Computed values

Task: estimate the vdW-DF2 result for atomic H adsorbed on Ir(111), with a quarter layer of O in fcc hollows (2×2) (0.98 adsorbates per nm²).
Answer: shortest bond length between an H atom of the adsorbate and an Ir atom of the surface 1.61 Å